First-principles data

Q: What does r2SCAN+rVV10 give for ZnS(110) [F4̄3m] with a TiAl(110) [P4/mmm] overlayer (remark: this method failed a lab check: work of separation)?
A: The separation work is 1.39 J/m².

Task: estimate the r2SCAN+rVV10 result for R-3m NaHF2(01-12) on Pnna GeAsSe(001).
Answer: separation work 0.172 J/m², shortest nearest-neighbour distance across the interface 3.19 angstrom and interfacial dipole shift -0.0768 eV

Task: estimate the r2SCAN+rVV10 result for Ibam Na3AgO2(001) on Pm-3m PbTiO3(100).
Answer: separation work 1.85 J/m², shortest nearest-neighbour distance across the interface 1.99 angstrom and interfacial dipole shift -3.84 eV

Task: estimate the r2SCAN+rVV10 result for YSi₂(103) [I4₁/amd] with a Mg(101̄0) [P6₃/mmc] overlayer.
Answer: separation work 1.37 J/m², shortest nearest-neighbour distance across the interface 2.56 angstrom and work function of Mg minus that of YSi₂ -0.693 eV

Task: estimate the r2SCAN+rVV10 result for ZrS₂ monolayer/RhTe₂.
Answer: unrelaxed separation energy per unit area 0.282 J/m², interfacial spacing 3.28 angstrom, contact work function 5.17 eV and E_vac(with sheet) − E_vac(without sheet) 0.186 eV

Q: What does r2SCAN+rVV10 give for ZrS₂(0001) [P3̄m1] with a ZnS(111)A [F4̄3m] overlayer?
A: The separation work is 0.457 J/m², the shortest nearest-neighbour distance across the interface is 2.62 angstrom and the interfacial dipole shift is -0.300 eV.

Q: What does r2SCAN+rVV10 give for P-3m1 MgBr2(0001) on Pnma GeSe(100)?
A: The separation work is 0.227 J/m², the shortest nearest-neighbour distance across the interface is 3.51 angstrom and the interfacial dipole shift is -0.131 eV.

Task: estimate the GGA-PBEsol result for monoclinic Ca₂PbHfO₆ in P2₁/c, No. 14.
Answer: net spin moment 0.00 μB/atom

Q: What does r2SCAN+rVV10 give for BaO(100) [Fm3̄m] with a NaCl(100) [Fm3̄m] overlayer?
A: The separation work is 0.564 J/m², the shortest nearest-neighbour distance across the interface is 2.79 angstrom and the interfacial dipole shift is 1.41 eV.

Q: What does r2SCAN+rVV10 with HSE06 band edges give for the Na₂Te(110) [Fm3̄m]/Bi₄Ge₃O₁₂(110) [I4̄3d] heterojunction?
A: The valence band offset of Na₂Te with respect to Bi₄Ge₃O₁₂ is 1.80 eV and the conduction band offset of Na₂Te with respect to Bi₄Ge₃O₁₂ is -0.0584 eV.

Task: estimate the r2SCAN+rVV10 result for AlSb(100) [F4̄3m] with a ScPt₃(100) [Pm3̄m] overlayer.
Answer: shortest nearest-neighbour distance across the interface 2.41 angstrom and interfacial dipole shift -0.167 eV

Task: estimate the r2SCAN+rVV10 with HSE06 band edges result for the TiAl(101) [P4/mmm]/BeTe(110) [F4̄3m] interface (remark: this method failed a lab check: a barrier's change between two metals on one substrate).
Answer: n-type Schottky barrier 1.16 eV and p-type Schottky barrier 1.22 eV

Q: What does r2SCAN meta-GGA give for Ca4Bi2O9 in P-3c1?
A: The density is 5.53 g cm⁻³, the formation energy with respect to competing phases is 7 meV/atom and the cohesion energy is 4.82 eV atom⁻¹.

Q: What does r2SCAN with HSE06 band edges give for the interface between Sc₃Au and a-Al₂O₃ (remark: a learned potential made the glass; doubtful)?
A: The p-type Schottky barrier is 4.91 eV.

Task: estimate the r2SCAN+rVV10 with HSE06 band edges result for the CdF₂(111) [Fm3̄m]/KLuS₂(0001) [R3̄m] heterojunction.
Answer: valence band offset of CdF₂ with respect to KLuS₂ -4.78 eV and conduction band offset of CdF₂ with respect to KLuS₂ -2.83 eV

Task: estimate the r2SCAN+rVV10 with HSE06 band edges result for the MoSe₂(0001) [P6₃/mmc]/CdZnTe₂(100) [P4̄m2] [zincblende (110)] heterojunction.
Answer: valence band offset of MoSe₂ with respect to CdZnTe₂ -0.0312 eV and conduction band offset of MoSe₂ with respect to CdZnTe₂ -0.159 eV

Task: estimate the r2SCAN meta-GGA result for Ca2HfGeO6 in P21/c.
Answer: net spin moment 0.00 μB/atom

Q: What does r2SCAN+rVV10 with HSE06 band edges give for Fm-3m Au(110) on Fm-3m PbF2(110) (remark: this method failed a lab check: a barrier's change between two metals on one substrate)?
A: The n-type Schottky barrier is 2.15 eV and the p-type Schottky barrier is 3.28 eV.

Q: What does r2SCAN+rVV10 give for AgYTe₂(001) [P4̄2₁m] with a RbBr(100) [Fm3̄m] overlayer?
A: The separation work is 0.386 J/m², the shortest nearest-neighbour distance across the interface is 2.97 angstrom and the interfacial dipole shift is -1.25 eV.

Task: estimate the r2SCAN+rVV10 with HSE06 band edges result for the InN(112̄0) [P6₃mc]/ZnGa₂O₄(100) [Fd3̄m] heterojunction.
Answer: valence band offset of InN with respect to ZnGa₂O₄ 1.57 eV and conduction band offset of InN with respect to ZnGa₂O₄ -2.16 eV

Q: What does r2SCAN+rVV10 with HSE06 band edges give for the VTc(110) [Pm3̄m]/Zn₂SnO₄(010) [Imma] [spinel (110)] interface (remark: this method failed a lab check: a barrier's change between two metals on one substrate)?
A: The n-type Schottky barrier is -0.0586 eV and the p-type Schottky barrier is 2.87 eV.

Task: estimate the HSE06 hybrid DFT result for trigonal SrCuAlSi₂S₇ in P3₁, No. 144.
Answer: calculated electronic band gap 2.78 eV

Q: What does r2SCAN+rVV10 give for orthorhombic lanthanum sulfobromide (LaSBr) in Pnma, No. 62?
A: The G-modulus is 25 GPa and the Young's modulus is 65 GPa.

Q: What does r2SCAN+rVV10 with HSE06 band edges give for the CaWO₄(001) [I4₁/a]/Sb₂S₃(100) [Pnma] heterojunction?
A: The valence band offset of CaWO₄ with respect to Sb₂S₃ is -2.68 eV and the conduction band offset of CaWO₄ with respect to Sb₂S₃ is 1.11 eV.